MgZn2O3 [Cmc21, no. 36], +3% biaxial strain in the (001) plane, other dimensions held by rigid-ion Morse (force field) -> E_strained − E_unstrained 20.07 meV atom⁻¹, mean in-plane stress (negative in compression) 8.427 GPa
K4Sb2O5 [Amm2], -3.6% uniaxial strain along [001] by GGA-PBE (remark: doubtful) -> E_strained − E_unstrained 3.579 meV atom⁻¹